crystal	space group	case	functional	remark	ionization energy [eV]
WMoSSe3	-	freestanding sheet	r2SCAN+rVV10	doubtful	5.76
ThNI	-	bromine-on-iodine substitution in a sheet, Br doping level: 25%	r²SCAN	-	6.19
Ga2NP	Pmc21	(110) surface, 6.1 Å film	r2SCAN+D3(BJ)-ATM	-	5.75
In2Ga4Te5Se	-	sheet	LDA	doubtful	5.29
TlCuBiCl6	C2	(100) surface, 3.5 Å film	GAM	-	6.51
elpasolite K2NaCrF6	-	(110)-oriented surface, film 8.8 angstroms in thickness	r2SCAN+rVV10	-	5.33
PbSnS2	-	film, in (10-10) orientation,, thickness ≈ 8 Å, indexed as {211} in the underlying cubic cell	r²SCAN	-	4.38
rhombohedral ScBr3	R-3	freestanding sheet, 4 layers thick	LDA	-	7.49
tetragonal SnPtO4	I41md	(110)-oriented surface, film 11.6 angstroms in thickness	r²SCAN	-	6.99
trigonal RbK5As2	P3m1	(11-20)-oriented surface, film 14.4 angstroms in thickness	r²SCAN	-	2.23
orthorhombic GaSF	Pnnm	freestanding sheet, 4 layers thick	r2SCAN-L	-	8.51
Ca2BiF	P21/c	(100) surface, 8.8 Å film	r²SCAN	-	3.19